First-principles data

Within HSE06 on r2SCAN geometries, a Zn atom (bonded to 5 O at 1.98 to 2.32 Å) in amorphous In-Zn-O with In:Zn = 1:1 (defect-free, quenched sample 1) (remark: such values missed their lab check; a learned potential made the glass) is found to have a quadrupole coupling C_Q of ⁶⁷Zn of 34.7 MHz. Within DFT (r2SCAN), a Zn atom (bonded to 4 O at 1.87 to 2.02 Å) in In-Ga-Zn oxide (amorphous, 3:1:2 metal atomic ratio) (defect-free, quenched sample 2) (remark: such values missed their lab check; a learned potential made the glass) is found to have a quadrupole coupling C_Q of ⁶⁷Zn of -30.4 MHz and a field-gradient asymmetry η of 0.87.